With MACE-MPA-0 (machine-learned potential), we obtain for Ta2Ga3Ag3 [P-4m2] a V/N of 16.9 Å3/atom.